DFT results

formula & symmetry & system & functional & result & experiment \\
\hline
LuCsO2 & P6_3/mmc & - & MACE-MPA-0 (machine-learned potential) & compression modulus 89 GPa & - \\
CdCuAgSiSe4 & I-4 & under uniaxial strain of +2.4% in the [110] direction & DFT-HSE06 & mean atomic volume 24.4 Å³/atom & - \\
V4SiC2P & P-6m2 & - & DFT-PBEsol & D(E) averaged from about 0.2 eV below to about 0.2 eV above EF 0.591 states/eV per atom; modulus of rigidity (Hill average) 131.6 GPa; E_Hill 331.2 GPa; C11 350.8 GPa; C12 139.9 GPa; C13 181.4 GPa & - \\
CoZn3N & P4/mmm & under uniaxial strain of -2% in the [001] direction & DFT-PBEsol & frequency of the lowest Γ-point optical mode (negative values denote imaginary frequencies) -177.9 1/cm & - \\
PbGa2PdCa & I4mm & - & DFT-PBEsol & compression modulus 62 GPa & - \\
B19 PtV & - & under uniaxial strain of +0.8% in the [010] direction & DFT-PBEsol & D(E) averaged from about 0.2 eV below to about 0.2 eV above EF 0.967 states/eV per atom; average vF 3.156 10⁵ m/s; E_strain 1.342 meV per atom; uniaxial tensile stress (negative in compression) 3.880 GPa & - \\
Mn2OsSn & F-43m & - & DFT-HSE06 & mean atomic volume 16.1 Å³/atom & - \\
TaMo2C & P63/mmc & - & MACE-MPA-0 (machine-learned potential) & mean atomic volume 14.1 Å³/atom & - \\
Ti2N & P-3m1 & in the unit cell of Hf2N & HSEsol & frequency of the lowest Γ-point optical mode (negative values denote imaginary frequencies) 200.0 1/cm & - \\
InBr2Cl & P1 & - & DFT (LDA) & mean atomic volume 28.0 Å³/atom & - \\
1T-HfSe2 & P-3m1 & under uniaxial strain of +2% in the [0001] direction & r2SCAN+D3(BJ) & lattice parameter a 3.742 Å; c-axis lattice parameter 6.322 Å; mass density 7.288 g/cm3; average nearest-neighbour interatomic distance 2.663 Å; shortest Se–X distance (X in the first shell) 2.663 Å; longest Se–neighbour distance in the first coordination sphere 2.663 Å & unstrained HfSe2 (P-3m1): a = 3.75, c = 6.16 Å (X-ray diffraction), density = 7.46 g/cm³ \\
ZnCdSr & P4/nmm & - & DFT-PBEsol & frequency of the lowest Γ-point optical mode (negative values denote imaginary frequencies) 71.40 1/cm & - \\